At the PBE+D3(BJ) level, MgCd2Zn3O6 (C2, no. 5) shows a formation energy of -1.53 eV/atom.

According to DFT (LDA), 2H-copper indium oxide (remark: doubtful: it includes the strain energy of another functional's geometry) has a formation energy of -1.37 eV/atom.

Experiment gives NiSi (Pnma) a formation enthalpy of -89.9 kJ/mol (298 K). At the DFT (PBE) level, B20 nickel monosilicide shows a formation energy of -0.39 eV/atom.

At the SevenNet-0 (machine-learned potential) level, Hf4CN3 (Pm-3m, no. 221) shows a formation energy of -1.63 eV/atom.

At the r2SCAN+D3(BJ) level, ordered In0.5Ga0.5P3O9 (P1, no. 1) (remark: doubtful: it includes the strain energy of another functional's geometry) shows a formation energy of -2.21 eV/atom.

At the MACE-MPA-0 (machine-learned potential) level, ordered W0.25Mo0.75S2 (Cm, no. 8) (remark: doubtful: it includes the strain energy of another functional's geometry) shows a formation energy of -0.83 eV/atom.

According to DFT (PBEsol), PdPt3Al3Ge (P1) has a formation energy of -0.86 eV/atom.

At the DFT (r2SCAN) level, ordered Sr0.25Ca0.75Si2 (C222, no. 21) shows a formation energy of -0.40 eV/atom.

At the r2SCAN+D3(BJ) level, ordered ThSe0.5S2.5 (Pm, no. 6) shows a formation energy of -1.81 eV/atom.

At the PET-MAD-S 1.6 (machine-learned potential) level, AlGaAs2 (Cm) shows a formation energy of -0.53 eV/atom.

At the PET-OMat-S (machine-learned potential) level, Sc2TaNbRu4Si4 (Pm) shows a formation energy of -0.76 eV/atom.

According to DFT (r2SCAN), Sn2Si3C2Ge3 (R3m) (remark: doubtful: it includes the strain energy of another functional's geometry) has a formation energy of 0.48 eV/atom.

At the DFT (LDA) level, TiNiS2 (Imm2, no. 44) (remark: doubtful: it includes the strain energy of another functional's geometry) shows a formation energy of -1.18 eV/atom.

At the DFT (r2SCAN) level, Ga2AlBN2P2 (Pm, no. 6) shows a formation energy of -0.48 eV/atom.

At the rVV10 level, NaYSeS (Cm, no. 8) (remark: doubtful: it includes the strain energy of another functional's geometry) shows a formation energy of -1.88 eV/atom.

At the SevenNet-l3i5 (machine-learned potential) level, Ti2HfCN2 (P-3m1, no. 164) shows a formation energy of -1.50 eV/atom.

At the PBEsol+D3(BJ) level, ordered Na0.5Li0.5MgF3 (Amm2, no. 38) (remark: doubtful: it includes the strain energy of another functional's geometry) shows a formation energy of -3.24 eV/atom.

At the DFT (LDA) level, ordered In0.5Al0.5ScO3 (R3, no. 146) shows a formation energy of -3.23 eV/atom.

According to DFT (PBE), ordered Hf0.5Zr0.5SiO4 (I-4m2, no. 119) has a formation energy of -3.19 eV/atom.

According to revTPSS, MgTa2O6 (magnesium tantalate) (P42/mnm, no. 136) (remark: doubtful: it includes the strain energy of another functional's geometry) has a formation energy of -2.81 eV/atom.

According to PET-OMat-S (machine-learned potential), Zr5AuSn3 (P63/mcm, no. 193) has a formation energy of -0.61 eV/atom.

According to DFT (PBE), ScInAl2O6 (R3) has a formation energy of -2.73 eV/atom.

At the DFT (PBEsol) level, ZnB2CSi (Pmn21, no. 31) shows a formation energy of 0.43 eV/atom.

According to PET-OMat-S (machine-learned potential), Ta5NbC2N4 (Imm2) has a formation energy of -0.90 eV/atom.